{"formula": "the gas-phase abstraction Al(C2H5)3 + O → Al(CH3CH)(C2H5)2 + OH", "xc": "PBE0-D3(BJ)//ωB97X-D3(BJ)", "remark": "the same calculation in ωB97M-V missed its lab check on activation energies; the saddle lies below the separated products", "enthalpy barrier at 298 K with respect to the free reactants on the triplet potential energy surface [kJ mol⁻¹]": -166.6}
{"formula": "gas-phase formation of Ge(OH)4 and H2 from GeH(OH)3 and H2O by protonolysis", "xc": "PW6B95-D3(BJ)//ωB97X-D3(BJ)", "remark": "the same calculation in ωB97M-V missed its lab check on activation energies", "ΔH‡(298 K) relative to separated reactants on the singlet surface [kJ mol⁻¹]": 147.9}
{"formula": "gas-phase silylation Hf(N(CH3)2)3Cp + SiH4 → Hf(N(CH3)2)2(SiH3)Cp + HN(CH3)2", "xc": "ωB97M-V//ωB97X-D3(BJ)", "remark": "not checked against measurements", "ΔH‡(298 K) relative to separated reactants on the singlet surface [kJ mol⁻¹]": 116.0}
{"formula": "the gas-phase oxidative addition RuCl2(CO)2 + CH3CH2I → Ru(C2H5)Cl2I(CO)2", "xc": "ωB97M-V//ωB97X-D3(BJ)", "remark": "this method missed its lab check on activation energies; backside and radical paths weren't searched", "ΔH‡(298 K) relative to separated reactants on the singlet surface [kJ mol⁻¹]": 27.7}
{"formula": "gas-phase abstraction Ir(cod)Cp + OH → Ir(cyclo[CH2CH2CHCHCH2CHCHCH])Cp + H2O", "case": "cod: 1,5-cyclooctadiene", "xc": "ωB97M-V//ωB97X-D3(BJ)", "remark": "this method missed its lab check on activation energies", "activation enthalpy ΔH‡ at 298 K for the doublet pathway from isolated reactants [kJ mol⁻¹]": -19.7}
{"formula": "gas-phase formation of GeCl3NHC(CH3)3 and HCl from GeCl4 and (CH3)3CNH2 by protonolysis", "xc": "ωB97M-V//ωB97X-D3(BJ)", "remark": "this method missed its lab check on activation energies", "ΔH‡(298 K) relative to separated reactants on the singlet surface [kJ mol⁻¹]": 40.5}
{"formula": "the gas-phase silylation Cu(iPr-amd) + SiHCl3 → Cu(SiCl3) + HiPr-amd", "case": "HiPr-amd: N,N'-diisopropylacetamidine, iPr-amd: N,N'-diisopropylacetamidinate", "xc": "PW6B95-D3(BJ)//ωB97X-D3(BJ)", "remark": "not checked against measurements; the saddle lies below the separated products", "ΔH‡(298 K) relative to separated reactants on the singlet surface [kJ mol⁻¹]": -42.3}
{"formula": "formation of Ir(PF3)4 and HCl from IrH(PF3)4 and a free Cl atom via gas-phase abstraction", "xc": "PBE0-D3(BJ)//ωB97X-D3(BJ)", "remark": "the same calculation in ωB97M-V missed its lab check on activation energies; strong spin-orbit coupling is left out", "activation enthalpy ΔH‡ at 298 K for the doublet pathway from isolated reactants [kJ mol⁻¹]": -55.4}
{"formula": "the gas-phase ligand exchange AlF3 + SiH(CH3)3 → AlHF2 + SiF(CH3)3", "xc": "PBE0-D3(BJ)//ωB97X-D3(BJ)", "remark": "not checked against measurements; the saddle lies below the separated products", "ΔH‡(298 K) relative to separated reactants on the singlet surface [kJ mol⁻¹]": 3.4}
{"formula": "vapor-phase oxidative addition (OA) step Ni(CO)3 + H2S → NiH(SH)(CO)3", "xc": "ωB97M-V//ωB97X-D3(BJ)", "remark": "this method missed its lab check on activation energies", "ΔH‡(298 K) relative to separated reactants on the singlet surface [kJ mol⁻¹]": 96.0}
{"formula": "the gas-phase protolysis Pt(CH3)2(cod) + CH3SH → Pt(CH3S)(CH3)(cod) + CH4", "case": "cod: 1,5-cyclooctadiene", "xc": "ωB97M-V//ωB97X-D3(BJ)", "remark": "this method missed its lab check on activation energies", "ΔH‡(298 K) relative to separated reactants on the singlet surface [kJ mol⁻¹]": 106.3}
{"formula": "the gas-phase protolysis SiI2(CH3)(N(CH3)2) + HI → SiI3N(CH3)2 + CH4", "xc": "PW6B95-D3(BJ)//ωB97X-D3(BJ)", "remark": "the same calculation in ωB97M-V missed its lab check on activation energies", "ΔH‡(298 K) relative to separated reactants on the singlet surface [kJ mol⁻¹]": 173.7}